Computed values

With HSE06, we obtain for the (010) surface plane of Ba2Cu2HfS5 (#12) (slab thickness = 7.8 Å) an ionisation energy of 4.80 eV.
With r2SCAN, we obtain for Mg substituting for Ni in LaNiO2 (P4/mmm) (1 in 8) a near-Fermi-level density of states (DOS, window half-width ≈ 0.4 eV) of 0.091 states/eV per atom, a spin polarization near the Fermi level of 9.97 %, a total magnetic moment per cell of 1.04 μ_B and a largest single-site spin moment (m_max) of 1.014 μ_B.
Calculations on a B-on-C substitution (BC) (site 1 of 4) in SnSi5C4Ge2 (#25) (sublattice concentration 1/16) with r2SCAN yield a substitutional energy of -0.56 eV.
Calculations on Cd2Ga8P8SeS (#6) with PBEsol yield an effective mass of electrons of 0.11 mₑ.
Calculations on the (001) surface plane of marcasite-type ruthenium dinitride (slab thickness = 4.0 Å) with optPBE-vdW yield a surface energy γ of 1.75 J m⁻².
Calculations on neutral interstitial F (F(i)) in Cs2Cu3HfF12 (#166) (36-atom cell, chemical potentials of the pure elements) with HSE06 (remark: not the ground state; doubtful: it includes the strain energy of another functional's geometry) yield an energy of formation of 0.56 eV.
Calculations on a neutral Sr vacancy in SrCaNI (R3m) (28-atom cell) with PBEsol yield a total magnetic moment per cell of 2 μ_B and a largest single-site spin moment (m_max) of 0.490 μ_B.
With rev-vdW-DF2, we obtain for W3Mo (#12) a near-Fermi-level density of states (DOS, window half-width ≈ 0.4 eV) of 0.529 states/eV per atom.
Calculations on a Si-on-Al substitution (SiAl) in Ti2AlN MAX phase (sublattice concentration 1/8) with r2SCAN yield a lattice parameter along the a axis of 2.974 Å, a c of 13.52 Å, an average distance from the dopant site to its 12 nearest neighbors of 2.868 Å and an atomic volume change ΔΩ/Ω0 of -0.958 %.
Calculations on ZrCu6Ga6 (#71) with HISS yield a near-Fermi-level density of states (DOS, window half-width ≈ 0.4 eV) of 0.182 states/eV per atom.
Calculations on the (11-20) surface of FrRuF6 (R-3m) (12.2 Å film) with r2SCAN+D3(BJ) yield a CBM depth below vacuum of 6.20 eV.
Calculations on a neutral C vacancy in CaCoC2O6 (R-3) (40-atom cell) with PBEsol (remark: doubtful: the moment doesn't fit the electron count, so bands are partly filled on this k-mesh) yield a total magnetic moment per cell of 14.29 μ_B and a largest single-site spin moment (m_max) of 2.642 μ_B.
Calculations on Ge2C3 (#8) with HSE06 yield a calculated band gap of 1.30 eV.
With HSE06, we obtain for a S-on-Cl substitution (SCl) in CsClF2 (#12) (sublattice concentration 1/8) a calculated occupied-unoccupied gap of 2.009 eV, a total magnetic moment per cell of 1 μ_B and a largest single-site spin moment (m_max) of 0.395 μ_B.
Calculations on Cd4Hg2S5Se (#156) with B3LYP yield a calculated largest spacing between adjacent energy levels near the Fermi level of 1.145 eV and a calculated occupied-unoccupied gap of 1.145 eV.
With MS-B86bl, we obtain for the (10-11) surface plane of Li2CaAg2P2 (#166) (slab thickness = 7.3 Å) (remark: doubtful: it includes the strain energy of another functional's geometry) a surface energy γ of 0.83 J m⁻².
Calculations on In3AlP2As2 (#35) with optB88-vdW yield a calculated largest spacing between adjacent energy levels near the Fermi level of 0.566 eV and a calculated occupied-unoccupied gap of 0.566 eV.
Calculations on iron indium sulfide (#121) with PET-OMat-S (machine-learned potential) yield a V/N of 25.0 Å3/atom.
Calculations on Ca6Zn5Sn (#71) with r2SCAN yield a lattice parameter along the a axis of 5.190 Å, a length of lattice vector b of 7.421 Å and a c of 15.62 Å.
With HSE06, we obtain for Sc5TeSe5 (#2) a near-Fermi-level density of states (DOS, window half-width ≈ 0.4 eV) of 0.373 states/eV per atom.
Calculations on Li2YLuF8 (I-4) with PET-MAD-S 1.6+D3(BJ) (machine-learned potential) yield a vt (polycrystal) of 2.608 km s⁻¹ and a Debye characteristic temperature from elastic data of 385.1 K.
Calculations on a neutral Cu-on-Pd antisite in Sr2PdCuAs2 (P-6m2) (24-atom cell) with v2-sregTM yield a near-Fermi-level density of states (DOS, window half-width ≈ 0.4 eV) of 0.182 states/eV per atom.
With PBEsol, we obtain for a neutral Sb vacancy defect (VSb) in Ga2AsSb (#4) (32-atom host supercell) a near-Fermi-level density of states (DOS, window half-width ≈ 0.4 eV) of 0.389 states/eV per atom.
Calculations on Ta5Pd (#2) with MS-B86bl yield a near-Fermi-level density of states (DOS, window half-width ≈ 0.4 eV) of 0.764 states/eV per atom.
With rev-vdW-DF2, we obtain for Pb substituting for Al (site 4 of 4) in ScHf2Al9 (P4/mmm) (1 in 36) a near-Fermi-level density of states (DOS, window half-width ≈ 0.4 eV) of 0.383 states/eV per atom.
With r2SCAN, we obtain for a neutral Pt vacancy (next to 6 Al and 3 Hf) in HfPtAl (P31m) (27-atom cell) an average displacement of first-nearest-neighbor atoms away from the defect site of -0.096 Å and a maximum change in position of a host atom of 0.336 Å.
Calculations on Co3IrAl4 (#47) with LDA (remark: doubtful: it includes the strain energy of another functional's geometry) yield an enthalpy of formation of -0.74 eV per atom.
With PBEsol, we obtain for a (001) film of Y6Ru5Ag (approximately 7 Å thick, {110} in cubic notation) an electron work function of 3.83 eV.
Calculations on the (110) surface plane of Pt5Cu (#123) (slab thickness = 7.8 Å) with LDA (remark: doubtful) yield a near-Fermi-level density of states (DOS, window half-width ≈ 0.2 eV) of 1.474 states/eV per atom.
With r2SCAN+rVV10, we obtain for a neutral As vacancy in CaMn2NAs (Cmcm) (30-atom cell, from the pure elements) (remark: doubtful: it includes the strain energy of another functional's geometry) an energy of formation of 3.53 eV.
Calculations on Ta substituting for Nb (site 2 of 2) in Nb2GeO6 (Cc) (1 in 8) with r2SCANh yield a calculated largest spacing between adjacent energy levels near the Fermi level of 2.835 eV and a calculated occupied-unoccupied gap of 2.835 eV.
Calculations on TiAgIn (C2/m) with HSE06 yield a near-Fermi-level density of states (DOS, window half-width ≈ 0.2 eV) of 0.353 states/eV per atom, a spin polarization near the Fermi level of 22.29 % and a largest single-site spin moment (m_max) of 1.064 μ_B.